First-principles data

Q: What does r2SCAN give for CaNi2Al5 in Immm?
A: The Ni 3d orbital occupancy per atom is 9.0, the centre of gravity of the occupied Ni 3d states with respect to the Fermi energy is -2.29 eV, the Al 3p orbital occupancy per atom is 2.4 and the centre of gravity of the occupied Al 3p states with respect to the Fermi energy is -3.37 eV.

Task: estimate the r2SCAN result for LaPtCu4 in F-43m.
Answer: Cu 3d orbital occupancy per atom 9.7 and centre of gravity of the occupied Cu 3d states with respect to the Fermi energy -3.11 eV

Q: What does r2SCAN give for Sc3ZrC2Se2 in P3m1?
A: The Sc 3d orbital occupancy per atom is 1.7, the centre of gravity of the occupied Sc 3d states with respect to the Fermi energy is -3.04 eV, the Zr 4d orbital occupancy per atom is 2.8, the C 2p orbital occupancy per atom is 3.5, the centre of gravity of the occupied C 2p states with respect to the Fermi energy is -2.50 eV and the Se 4p orbital occupancy per atom is 4.7.

Task: estimate the r2SCAN result for Hf2Ir3Al9 in Cmcm.
Answer: Hf 5d orbital occupancy per atom 3.2, centre of gravity of the occupied Hf 5d states with respect to the Fermi energy -2.87 eV, Ir 5d orbital occupancy per atom 8.2, centre of gravity of the occupied Ir 5d states with respect to the Fermi energy -4.05 eV, Al 3p orbital occupancy per atom 2.2 and centre of gravity of the occupied Al 3p states with respect to the Fermi energy -4.53 eV